First-principles data

| crystal | symmetry | system | method | surface formation energy [J/m2] |
|---|---|---|---|---|
| orthorhombic PtNiAl2 | Pmn21, no. 31 | (100) slab, film thickness 6.2 Å | PET-OMat-S (machine-learned potential) | 1.6 |